Computed values

* Mg4Pd2GaAl in P-6m2, substitutional In on the Pd site (next to 3 Al and 8 Mg), 1 in every 8 substituted: r2SCAN meta-GGA (remark: doubtful) substitution energy E_sub 2.10 eV